Simulation summary

crystal & symmetry & system & functional & remark & result \\
\hline
Ni$_{4}$ZrAs$_{2}$ & P4$_{2}$/mnm, tetragonal & - & LDA & - & magnetization M 0.00 Bohr magnetons per atom \\
Zn$_{3}$K$_{3}$As$_{2}$P & Cmcm, orthorhombic & - & HSE06 & - & calculated E$_{g}$ 1.35 eV \\
Al$_{16}$Pt$_{8}$Li$_{3}$Cs & R$\bar{3}$m, rhombohedral & - & r²SCAN & - & modulus of rigidity (G) 40 GPa; elastic modulus 106 GPa \\
Bi$_{4}$Pb$_{3}$Pd$_{3}$ & I4/m, tetragonal & slab: large & r²SCAN & −0.85 eV on another face & E$_{ads}$ of CO (r2SCAN) -1.47 eV \\
AlGa$_{2}$S$_{4}$ & P6$_{3}$/mmc, hexagonal & - & HSE06 & - & calculated E$_{g}$ 2.23 eV \\
B3 aluminum arsenide & - & (110) face & RPBE & - & ΔE_H (RPBE) 0.80 eV \\
TiZrC$_{2}$ & R$\bar{3}$m, rhombohedral & - & r²SCAN & - & ρ 5.83 g/cm^3; E$_{hull}$ (compound itself excluded from the hull) 65 meV/atom; cohesive energy E$_{c}$ 7.32 eV/atom; DOS at E$_{F}$ 0.13 per eV per atom \\
Ni$_{2}$La$_{2}$Se & R$\bar{3}$m, rhombohedral & (10$\bar{1}$7) face & r²SCAN & - & work function Φ 2.97 eV \\
Th$_{3}$Te & Pbcm, orthorhombic & - & r²SCAN & - & V/N 32.8 Å3/atom \\
Ba4InN2 & C2/m & (10-1) surface & r²SCAN+rVV10 & perhaps lowered by a distortion & surface energy σ 0.35 J m-2 \\
luzonite Ga3AlAs4 & P-43m & (310) surface & r²SCAN & - & surface energy σ 0.94 J m-2 \\
wurtzite ZnS & P63mc & (11-20) surface & r²SCAN+rVV10 & - & surface energy σ 0.64 J m-2 \\
W$_{2}$La$_{2}$O$_{9}$ & P2$_{1}$/c, monoclinic & - & r²SCAN & - & magnetization M 0.00 Bohr magnetons per atom \\
LuBa$_{2}$BO$_{2}$N$_{2}$ & C2/m, monoclinic & - & HSEsol & - & magnetization M 0.00 Bohr magnetons per atom \\
Zn$_{2}$SiS$_{4}$ & I$\bar{4}$, tetragonal & - & r²SCAN & - & calculated direct gap E$_{g}$^dir 2.59 eV \\
Bi$_{2}$InNaCs$_{2}$ & Ibam, orthorhombic & - & r²SCAN+rVV10 & - & magnetization M 0.00 Bohr magnetons per atom \\
Au$_{2}$CaCsAs$_{2}$ & P$\bar{3}$m1, trigonal & - & r²SCAN & - & ρ 7.24 g/cm^3; E$_{hull}$ (compound itself excluded from the hull) 58 meV/atom; cohesive energy E$_{c}$ 3.30 eV/atom; DOS at E$_{F}$ 0.29 per eV per atom \\
marcasite-type ruthenium ditelluride & Pnnm, orthorhombic & - & r²SCAN+rVV10 & - & modulus of rigidity (G) 77 GPa; elastic modulus 191 GPa \\
CsSc4S6 & C2/m & - & r²SCAN & - & V/N 23.3 Å3/atom \\
SnCa$_{2}$ON$_{2}$ & P$\bar{3}$m1, trigonal & - & r²SCAN+rVV10 & - & bulk modulus B 148 GPa \\
GaVO4 & P3121 & - & HSE06 & - & calculated direct gap E$_{g}$^dir 5.11 eV \\
TaGa3 & P6/mmm & - & r²SCAN & - & DOS at E$_{F}$ 0.351 per eV per atom \\
ThSr$_{2}$Si$_{4}$O$_{12}$ & P4/nbm, tetragonal & - & r²SCAN & - & E$_{hull}$ (compound itself excluded from the hull) 31 meV/atom \\
TaNi2Be & P63/mmc & (10-10) surface, no spin & PBEsol & - & surface energy σ 2.78 J m-2 \\
Pt4Be & I4/m & (110) surface & r²SCAN & - & work function Φ 5.38 eV \\
Nb$_{4}$MnBa$_{6}$O$_{18}$ & R$\bar{3}$m, rhombohedral & - & HSE06 & - & calculated E$_{g}$ 3.22 eV \\
Ga$_{2}$Pt$_{4}$Ru & Ibam, orthorhombic & - & r²SCAN & - & V/N 15.0 Å3/atom \\
FeMoO4 & P-1 & - & r²SCAN+U & - & magnetization M 0.00 Bohr magnetons per atom \\
CuLi$_{2}$P & F$\bar{4}$3m, cubic & - & HSE06 & - & calculated direct gap E$_{g}$^dir 2.30 eV; ρ 3.75 g/cm^3 \\
AlW$_{2}$Ti$_{2}$C$_{3}$ & P6$_{3}$/mmc, hexagonal & neutral Al monovacancy, Al-rich & r²SCAN & - & formation enthalpy 1.70 eV \\
Sr$_{2}$PtO$_{2}$H$_{2}$S$_{2}$ & C2/m, monoclinic & - & r²SCAN & - & bulk modulus B 44 GPa \\
Al2 Bi1 Ir1 Pd2 & No. 129 & compare: mixture & RPBE against the same mixture relaxed again & - & RPBE energy relative to the mixture of competing phases 36 meV/atom \\